Computed values

Compound & Space group & System & Theory & Remark & E_b of interstitial Ar to the vacancy (no ZPE, E_b > 0 for attraction) [eV] & E_bind(Ar_i–vacancy) incl. ZPE (attraction positive) [eV] \\
\hline
TiSi2 & Cmcm, #63 & Ar bound to the Si vacancy, minimum-energy Si position, Ar coordination: 4 Ti + 8 Si & r2SCAN meta-GGA & not checked against measurements; the lowest interstitial has a host atom off its site, which may take a high barrier to reach; the small cell strains the interstitial, raising its energy; includes the vacancy's move to another kind of site & 4.58 & 4.59 \\